The (110) surface of orthorhombic TiGeSi (space group F222) (d_slab = 8.4 Å) was studied in DFT-LDA, where its density of states within about 0.2 eV of the Fermi level equals 0.585 states/eV per atom.
A 2D slab of monoclinic PtTaAs2Br2 (space group Pm) (2 layers thick) was studied in PBE+D3(BJ), where its density of states within about 0.2 eV of the Fermi level equals 0.504 states/eV per atom.
Within r2SCAN meta-GGA, orthorhombic Bi2InTl (space group Pmma) (remark: doubtful) is found to have a density of states within about 0.2 eV of the Fermi level of 0.404 states/eV per atom.
A (111) film of Au (about 7 Å thick, with Ag for the outermost Au) was studied in DFT (PBEsol), where its density of states within about 0.2 eV of the Fermi level equals 0.315 states/eV per atom.
monoclinic AuPd (space group P2/m) was studied in DFT (PBE) (remark: doubtful), where its density of states within about 0.2 eV of the Fermi level equals 0.689 states/eV per atom.
Within vdW-DF, the (110) surface of ZrTiN2 (space group P4/mmm) (8.8 Å film) is found to have a density of states within about 0.2 eV of the Fermi level of 0.429 states/eV per atom.
The (10-10) surface of trigonal Nb2TiCN2 (space group P-3m1) (d_slab = 8.1 Å) was studied in DFT (PBE), where its density of states within about 0.2 eV of the Fermi level equals 0.527 states/eV per atom.
Within DFT (PBEsol), the (010) surface of monoclinic Al5Cu4Au (space group Cm) (d_slab = 4.1 Å) (remark: doubtful) is found to have a density of states within about 0.2 eV of the Fermi level of 0.446 states/eV per atom.
FeCo2 (space group Cmcm) was studied in vdW-DF-cx, where its density of states within about 0.2 eV of the Fermi level equals 1.296 states/eV per atom, its spin polarisation near the Fermi level equals -15.40 % and its largest spin moment on one atom equals 2.212 μB.
Within PW91, a slab model of the (101) surface of CoSn2 (cobalt distannide) (film thickness ~8 Å) is found to have a density of states within about 0.2 eV of the Fermi level of 0.685 states/eV per atom.
Within DFT-LDA, a 2D slab of tetragonal Ti2CTe2 (space group I4/mmm) (2 layers thick) is found to have a density of states within about 0.2 eV of the Fermi level of 1.035 states/eV per atom.
The (101) surface of tetragonal Ni2Pd (space group I4/mmm) (d_slab = 5.2 Å) was studied in DFT-LDA, where its density of states within about 0.2 eV of the Fermi level equals 2.070 states/eV per atom, its spin polarisation near the Fermi level equals -83.93 % and its largest spin moment on one atom equals 0.837 μB.
The (001) surface of tetragonal Zr2N (space group P42/mnm) (d_slab = 8.2 Å) was studied in r2SCAN meta-GGA, where its density of states within about 0.2 eV of the Fermi level equals 0.766 states/eV per atom.
Within r2SCAN meta-GGA, the (101) surface of tetragonal TiSb2 (titanium diantimonide) (space group I4/mcm) (d_slab = 10.8 Å) is found to have a density of states within about 0.2 eV of the Fermi level of 0.554 states/eV per atom.
The (101) surface of tetragonal Al3Cu2 (space group I4/mmm) (d_slab = 5.4 Å) was studied in DFT-LDA, where its density of states within about 0.2 eV of the Fermi level equals 0.480 states/eV per atom.
The (10-10) surface of hcp cobalt (d_slab = 8.6 Å) was studied in DFT (PBE), where its density of states within about 0.2 eV of the Fermi level equals 0.987 states/eV per atom, its spin polarisation near the Fermi level equals -70.11 % and its largest spin moment on one atom equals 1.843 μB.
Within r2SCAN meta-GGA, the (100) surface of tetragonal Pd2LaGe2 (space group I4/mmm) (d_slab = 6.5 Å) is found to have a density of states within about 0.2 eV of the Fermi level of 0.817 states/eV per atom.
Within revPBE, the (110) surface of rock-salt ScBi (space group Fm-3m) (8.4 Å film) is found to have a density of states within about 0.2 eV of the Fermi level of 0.388 states/eV per atom.
Within r2SCAN meta-GGA, the (110) surface of cubic InLi (space group Pm-3m) (d_slab = 4.7 Å) is found to have a density of states within about 0.2 eV of the Fermi level of 0.305 states/eV per atom.
Within DFT (PBEsol), the (10-10) surface of hexagonal Re2Hf (space group P63/mmc) (d_slab = 9.0 Å) is found to have a density of states within about 0.2 eV of the Fermi level of 0.977 states/eV per atom.
The (010) surface of orthorhombic MnMo (space group Cmmm) (d_slab = 6.4 Å) was studied in DFT (PBEsol) (remark: doubtful), where its density of states within about 0.2 eV of the Fermi level equals 1.262 states/eV per atom, its spin polarisation near the Fermi level equals 17.10 % and its largest spin moment on one atom equals 2.017 μB.
Within DFT (PBE), the (10-10) surface of hexagonal AgYSi (space group P-62m) (d_slab = 6.0 Å) is found to have a density of states within about 0.2 eV of the Fermi level of 0.416 states/eV per atom.
Within DFT (PBEsol), L12 AuCu3 (space group Pm-3m) is found to have a density of states within about 0.2 eV of the Fermi level of 0.296 states/eV per atom and a mean Fermi velocity of 8.492 10⁵ m/s.
The (100) surface of ZrLiSiAs (space group P4/nmm) (3.6 Å film) was studied in DFT (PBE) (remark: doubtful), where its density of states within about 0.2 eV of the Fermi level equals 0.372 states/eV per atom.
The (110) surface of monoclinic W6Ti (space group C2/m) (d_slab = 13.0 Å) was studied in DFT-LDA, where its density of states within about 0.2 eV of the Fermi level equals 0.722 states/eV per atom.
The (100) surface of orthorhombic W2Ti (space group Fmmm) (d_slab = 4.7 Å) was studied in DFT (PBE), where its density of states within about 0.2 eV of the Fermi level equals 1.061 states/eV per atom.
Within DFT (PBE), the (10-10) surface of trigonal PtSb2 (platinum diantimonide) (space group P-3m1) (d_slab = 13.8 Å) is found to have a density of states within about 0.2 eV of the Fermi level of 0.489 states/eV per atom.
Within DFT (PBE), the (100) surface of tetragonal Ca2CuO2Cl2 (calcium copper oxychloride) (space group I4/mmm) (d_slab = 3.8 Å) is found to have a density of states within about 0.2 eV of the Fermi level of 0.189 states/eV per atom.
The (010) surface of orthorhombic AlNi2As (space group Pmc21) (d_slab = 17.0 Å) was studied in DFT (PBE), where its density of states within about 0.2 eV of the Fermi level equals 0.479 states/eV per atom.
Within PBE+D3(BJ), a sheet of GeSSe (space group P2/m) (2 layers) (remark: doubtful) is found to have a density of states within about 0.2 eV of the Fermi level of 0.130 states/eV per atom.
The (11-20) surface of HfZr2NbN4 (space group P-6m2) (7.7 Å film) was studied in DFT (PBE), where its density of states within about 0.2 eV of the Fermi level equals 0.591 states/eV per atom.
Within DFT-LDA, the (010) surface of orthorhombic TiHf2CN2 (space group Imm2) (d_slab = 9.0 Å) is found to have a density of states within about 0.2 eV of the Fermi level of 0.281 states/eV per atom.